Simulation summary

* GeSi2 (space group C2/m), +1.5% uniaxial strain along [100]: Tersoff (force field) E(ε) − E(0) 2.057 meV per atom, axial stress under uniaxial loading (tensile positive) 2.116 GPa
* ordered Hf0.5Ti0.5VSi2 (space group #6), +3% shear strain between [100] and [010]: MACE-MPA-0 (machine-learned potential) E(ε) − E(0) 3.884 meV per atom, shear stress 2.871 GPa
* WMoS3Te (space group P3m1), +1.6% biaxial strain in the (0001) plane: PBE+D3(BJ) E(ε) − E(0) 7.214 meV per atom, average in-plane stress (tensile positive) 3.854 GPa
* Pt2NiPdGe2Si2 (space group Pm), +2.25% shear strain between [100] and [001]: SevenNet-0 (machine-learned potential) E(ε) − E(0) 1.087 meV per atom, shear stress 0.987 GPa
* ordered PbZr0.5Ti0.5O3 (space group #160), -1% uniaxial strain along [0001]: PET-MAD-S 1.6 (machine-learned potential) E(ε) − E(0) 0.739 meV per atom, axial stress under uniaxial loading (tensile positive) -1.731 GPa
* willemite-II N4Si3 (space group #220), +1% uniaxial strain along [111]: DFT-PBEsol E(ε) − E(0) 1.471 meV per atom, axial stress under uniaxial loading (tensile positive) 4.868 GPa
* TaW2 (space group #69), -2.4% uniaxial strain along [001]: MACE-MPA-0 (machine-learned potential) E(ε) − E(0) 9.203 meV per atom, axial stress under uniaxial loading (tensile positive) -7.311 GPa
* Ge2N4Si (space group #9), -1.2% biaxial strain in the (001) plane: PET-OMAD-S+D3(BJ) (machine-learned potential) E(ε) − E(0) 4.368 meV per atom, average in-plane stress (tensile positive) -5.606 GPa